Simulation summary

r²SCAN-D4/SMD//B3LYP-D4 run on aqueous Si–N bond cleavage in Si(NH2)2(OH)-NHSiH3 (Si3N4 cluster model) by H2O with the assistance of NH3, 3 further explicit waters, etchant at 1 mol/L, associative path (remark: this method missed its lab check) finished: free energy of the adduct INT4 relative to the isolated reactants at 25 °C = 5.4 kJ mol⁻¹, free-energy difference at 25 °C (fifth transition state, with Si–N cleavage, minus separated reactants) = 7.6 kJ mol⁻¹, Gibbs energy ΔG of the post-reactive complex relative to the reactants at infinite separation (25 °C) = -35.1 kJ mol⁻¹
r²SCAN-D4/SMD//B3LYP-D4 run on the aqueous cleavage of the Si-N bond of Si(NH2)2F-NHSiH3 (a cluster model of silicon nitride) by HF, 2 further explicit waters, etchant at 1 mol/L, associative path (remark: this method missed its lab check) finished: free energy of the adduct INT4 relative to the isolated reactants at 25 °C = -53.6 kJ mol⁻¹, Gibbs energy ΔG of the post-reactive complex relative to the reactants at infinite separation (25 °C) = -114.3 kJ mol⁻¹
r²SCAN-D4/SMD//B3LYP-D4 run on HF-aided aqueous reaction of water with the SiO2 model cluster Si(OSiH3)F2-OSiH3 that breaks the Si–O bond, 3 further explicit waters, etchant at 1 mol/L, associative path (remark: this method missed its lab check) finished: free energy of the adduct INT4 relative to the isolated reactants at 25 °C = 52.5 kJ mol⁻¹, free energy of the Si–O bond-breaking transition state TS4 relative to the isolated reactants at 25 °C = 50.6 kJ mol⁻¹, Gibbs energy ΔG of the post-reactive complex relative to the reactants at infinite separation (25 °C) = 28.9 kJ mol⁻¹
ωB97M-V/C-PCM//B3LYP-D4 run on the aqueous cleavage of the Si-N bond of SiF3-NH2 (a cluster model of silicon nitride) by OH⁻, 3 further explicit waters, etchant at 1 mol/L, associative path (remark: this method missed its lab check) finished: free energy of the adduct INT4 relative to the isolated reactants at 25 °C = -64.0 kJ mol⁻¹, free-energy difference at 25 °C (fifth transition state, with Si–N cleavage, minus separated reactants) = -57.1 kJ mol⁻¹, Gibbs energy ΔG of the post-reactive complex relative to the reactants at infinite separation (25 °C) = -113.8 kJ mol⁻¹